Computed values

Hf2ZrGeO8 (space group I-4) by PBEsol0 => volume 10.6 Å³ per atom
NbB₃ (space group No. 166) by optB88-vdW => volume 10.0 Å³ per atom
ScGe2 (space group Cmcm), +1.2% uniaxial strain along [001] by r²SCAN => volume 18.5 Å³ per atom
Mo₂V₃ (space group No. 166) by mBEEF => volume 14.0 Å³ per atom
KInCl3 (space group R3), -0.5% biaxial strain in the (0001) plane by GGA-PBEsol => volume 30.8 Å³ per atom
SiGe4C (space group P3m1) by HSE => volume 18.7 Å³ per atom
Al₅P₂As₂Bi (space group No. 160) by HSEsol => volume 23.1 Å³ per atom
Al₂CS (space group No. 115) by PET-OMat-S (machine-learned potential) => volume 15.5 Å³ per atom